{"formula": "Al₉Co₂Eu", "sg": "P6/mmm", "xc": "r2SCAN meta-GGA", "site moments (Eu) [μB]": 6.92}